When Fe migration by the vacancy mechanism in HfN in Fm-3m (on Hf's site, paired with a vacancy of Hf) is calculated with RPBE on r2SCAN geometries (remark: not checked against measurements; activation energies built on it missed their lab check), the migration energy for three-dimensional diffusion is 2.81 eV and the highest saddle-point energy for solute jumps, relative to the most stable solute–vacancy pair is 2.81 eV.
When GaEt3 adsorbed on Si(111), with one Cl on each top Si atom (coverage 0.87 per nm², intact) is calculated with rev-vdW-DF2//r2SCAN+rVV10 (remark: not checked against measurements), the adsorption energy E_ads (negative = exothermic) is -0.49 eV.
We ran r2SCAN molecular dynamics on the recoil ejection of O from the surface of initially bare Ru(0001), then modified (added O: 15.9 per nm²) (kick along the outward normal to the O atom, which has 3 O-Ru bonds to the surface and is outermost, 0.76 nm² cell at 0 K) (remark: not checked against measurements) and found that its estimated residual outward kinetic energy of O after escape, for a recoil energy of 4.911 eV is 0.14 eV and its estimated residual outward kinetic energy of O after escape, for a recoil energy of 6.741 eV is 2.04 eV.
We ran r2SCAN with HSE06 band edges on a Ru substitutional on Al in InAlP₂ in P4̄m2 and found that its ZPL energy for electron capture by the +1 charge state is 1.38 eV, its reorganisation energy λ for electron capture by a centre of charge +1 is 0.23 eV, its mean phonon energy Eph for capture of an electron by the +1 charge state is 31 meV, its S (Huang–Rhys, lower bound) for e⁻ capture at q = +1 is 7.5, its classical barrier for nonradiative electron capture in the +1 charge state is 1.40 eV and its emission FWHM at 300 K for electron capture in charge state +1 is 0.27 eV.
When migration of the H interstitial in Ta₄N₃ in I4/mmm is calculated with r2SCAN (remark: not checked against measurements), the 3D migration energy barrier Em without zero-point correction is 3.18 eV and the ZPE-corrected migration barrier for 3D diffusion is 3.31 eV.
We ran ωB97X-D3(BJ) on the gas-phase reaction between TaI₅ and SiH₃ yielding TaI₄ and SiH₃I by abstraction and found that its reaction entropy ΔSr (298 K, 1 bar) is 12.1 J/(mol K).
We ran HSE06 on a Zn vacancy defect adjacent to an Ag substitutional on Zn in B4 ZnO (charge -2, spin 1/2, about Cs symmetry, nucleus: Zn with 4 O at 1.89 to 2.00 Å, 2.96 Å from the atom with the most spin, mean of 2 alike) (remark: the isotropic part lacks core polarization) and found that its ⁶⁷Zn Fermi contact parameter a is -3.51 MHz and its Zn-67 anisotropic HFCC A_dip (A∥ = A_iso + 2A_dip) is 0.41 MHz.
When the band of the symmetric stretch of H bonded to B and Ge (one mode per cell) at the reacting site after the step B2H6(g) → BH3* + BH3(g) (at two bonded surface atoms (bare Ge and bare Ge)) on otherwise H-covered Ge(110) (1.4 nm² cell) is calculated with rev-vdW-DF2 (remark: the product may have lower forms), the vibrational frequency in the harmonic approximation is 1889 1/cm.